First-principles data

r2SCAN+rVV10 run on C2H3AgN4 [C2/c] finished: n(Ag 4d) per atom summed over filled states = 9.8, occupied Ag 4d band center relative to the valence band maximum = -1.57 eV, n(C 2p) per atom summed over filled states = 2.8, occupied C 2p band center relative to the valence band maximum = -5.14 eV, n(N 2p) per atom summed over filled states = 3.3, occupied N 2p band center relative to the valence band maximum = -4.54 eV
r2SCAN+rVV10 run on Ag2 Rb2 Se4 U1 [C2/m] finished: n(Rb 4p) per atom summed over filled states = 6.0, occupied Rb 4p band center relative to the valence band maximum = -11.50 eV, n(Ag 4d) per atom summed over filled states = 9.8, occupied Ag 4d band center relative to the valence band maximum = -4.22 eV, n(U 6d) per atom summed over filled states = 2.4, n(U 5f) per atom summed over filled states = 2.9
r2SCAN+U run on alpha1-Cr2P2O7 [C2/c] finished: n(Cr 3d) per atom summed over filled states = 4.4, occupied Cr 3d band center relative to the valence band maximum = -1.75 eV, n(P 3p) per atom summed over filled states = 1.0, occupied P 3p band center relative to the valence band maximum = -7.82 eV, n(O 2p) per atom summed over filled states = 4.9, occupied O 2p band center relative to the valence band maximum = -5.71 eV
DFT (r2SCAN) run on Ti5Nb5P6 [Amm2] finished: n(Ti 3d) per atom summed over filled states = 3.1, mean energy of the filled titanium 3d states measured from the Fermi level = -2.21 eV, n(Nb 4d) per atom summed over filled states = 4.4, mean energy of the filled niobium 4d states measured from the Fermi level = -2.63 eV, n(P 3p) per atom summed over filled states = 3.6, mean energy of the filled phosphorus 3p states measured from the Fermi level = -4.82 eV
DFT (r2SCAN) run on Ir3 Zn2 [R-3m] finished: n(Ir 5d) per atom summed over filled states = 8.1, mean energy of the filled iridium 5d states measured from the Fermi level = -3.32 eV, n(Zn 3d) per atom summed over filled states = 10, mean energy of the filled zinc 3d states measured from the Fermi level = -7.47 eV
r2SCAN+rVV10 run on Se2 Te2 Y3 [C2/m] finished: n(Y 4d) per atom summed over filled states = 2.0, n(Te 5s) per atom summed over filled states = 1.7, mean energy of the filled tellurium 5s states measured from the Fermi level = -11.76 eV, n(Te 5p) per atom summed over filled states = 4.6, mean energy of the filled tellurium 5p states measured from the Fermi level = -3.26 eV, n(Se 4p) per atom summed over filled states = 4.7
DFT (r2SCAN) run on La2 Ni1 Pt1 [P21/m] finished: n(La 5d) per atom summed over filled states = 2.2, mean energy of the filled lanthanum 5d states measured from the Fermi level = -2.31 eV, n(La 4f) per atom summed over filled states = 0.2, mean energy of the filled lanthanum 4f states measured from the Fermi level = -2.00 eV, n(Ni 3d) per atom summed over filled states = 8.9, mean energy of the filled nickel 3d states measured from the Fermi level = -1.60 eV
DFT (r2SCAN) run on Zr3C2O [C2/m] finished: n(Zr 4d) per atom summed over filled states = 2.7, mean energy of the filled zirconium 4d states measured from the Fermi level = -3.88 eV, n(C 2p) per atom summed over filled states = 3.3, mean energy of the filled carbon 2p states measured from the Fermi level = -3.48 eV, n(O 2p) per atom summed over filled states = 5.0, mean energy of the filled oxygen 2p states measured from the Fermi level = -6.44 eV
r2SCAN+rVV10 run on Cl3 La6 Os1 Pt2 [C2/m] finished: n(La 5d) per atom summed over filled states = 2.0, mean energy of the filled lanthanum 5d states measured from the Fermi level = -2.50 eV, n(La 4f) per atom summed over filled states = 0.2, mean energy of the filled lanthanum 4f states measured from the Fermi level = -2.59 eV, n(Os 5d) per atom summed over filled states = 7.0, mean energy of the filled osmium 5d states measured from the Fermi level = -2.33 eV
r2SCAN+rVV10 run on Gd1 I1 Si1 [P-3m1] finished: n(Gd 5d) per atom summed over filled states = 2.2, n(Gd 4f) per atom summed over filled states = 7.1, mean energy of the filled gadolinium 4f states measured from the Fermi level = -5.63 eV, n(Si 3p) per atom summed over filled states = 2.9, n(I 5p) per atom summed over filled states = 5.2, mean energy of the filled iodine 5p states measured from the Fermi level = -3.87 eV
DFT (r2SCAN) run on Au3 Mg2 Zn4 [C2/m] finished: n(Au 5d) per atom summed over filled states = 9.8, mean energy of the filled gold 5d states measured from the Fermi level = -5.41 eV, n(Zn 3d) per atom summed over filled states = 10, mean energy of the filled zinc 3d states measured from the Fermi level = -7.99 eV
DFT (r2SCAN) run on Cu1 Hf1 Rh1 Sc1 [F-43m] finished: n(Sc 3d) per atom summed over filled states = 1.8, mean energy of the filled scandium 3d states measured from the Fermi level = -2.48 eV, n(Hf 5d) per atom summed over filled states = 3.0, mean energy of the filled hafnium 5d states measured from the Fermi level = -2.61 eV, n(Rh 4d) per atom summed over filled states = 8.3, mean energy of the filled rhodium 4d states measured from the Fermi level = -3.14 eV
r2SCAN+rVV10 run on CsAg2InCl6 [R3] finished: n(In 5p) per atom summed over filled states = 1.4, n(Cl 3p) per atom summed over filled states = 5.5, occupied Cl 3p band center relative to the valence band maximum = -2.72 eV
r2SCAN+rVV10 run on C11H8Fe2O7Te2 [P-1] finished: n(O 2p) per atom summed over filled states = 4.4, occupied O 2p band center relative to the valence band maximum = -5.81 eV, n(Te 5s) per atom summed over filled states = 1.8, occupied Te 5s band center relative to the valence band maximum = -10.27 eV, n(Te 5p) per atom summed over filled states = 3.9, occupied Te 5p band center relative to the valence band maximum = -1.91 eV
DFT (r2SCAN) run on Au2 Cu2 Ni1 [C2/m] finished: n(Ni 3d) per atom summed over filled states = 9.0, mean energy of the filled nickel 3d states measured from the Fermi level = -1.06 eV, n(Cu 3d) per atom summed over filled states = 9.8, mean energy of the filled copper 3d states measured from the Fermi level = -2.58 eV, n(Au 5d) per atom summed over filled states = 9.7, mean energy of the filled gold 5d states measured from the Fermi level = -4.91 eV
r2SCAN+rVV10 run on Ho2 La1 Na3 Te6 [C2/m] finished: n(Te 5p) per atom summed over filled states = 4.8, occupied Te 5p band center relative to the valence band maximum = -1.68 eV